First-principles data

crystal & space group & method & remark & result \\
\hline
Y3Zr & Pmm2 & r2SCAN & - & formation enthalpy 0.09 eV/atom \\
Ba$_3$HfTi$_2$O$_9$ & P-3m1 & SevenNet-0 (machine-learned potential) & - & formation enthalpy -3.22 eV/atom \\
SnSi$_5$C$_6$ & P31m & HSE06 & doubtful: it includes the strain energy of another functional's geometry & formation enthalpy -0.09 eV/atom \\
Ge$_3$Pb$_3$C$_2$ & Cm & HSE06 & - & calculated energy band gap 0.00 eV \\
Rh$_3$Hg$_2$Sb & P-3m1 & HSE06 & - & calculated energy band gap 0.00 eV \\
NaLi$_5$TePo$_2$ & Imm2 & PBEsol & - & harmonic mean of the directional hole effective masses 0.400 m_0; arithmetic mean of the Voigt and Reuss shear moduli 13.96 GPa; isotropic Young's modulus in the Voigt–Reuss–Hill (VRH) scheme 34.94 GPa; highest zone-center phonon frequency of the computed cell 329.8 1/cm; enthalpy of mixing ΔH$_{mix}$ from the Immm end members Na$_6$TePo$_2$ and Li$_6$TePo$_2$ 19.82 meV atom⁻¹; polycrystalline Poisson's ratio ν (Hill average) 0.252 \\
Mg4ZnO5 & R-3m & AM05 & - & formation enthalpy -2.49 eV/atom \\
Ba$_2$MgS$_2$Cl$_2$ & I4/mmm & r2SCAN & - & average high-frequency dielectric constant 3.727; orientationally averaged refractive index in the long-wavelength limit 1.931 \\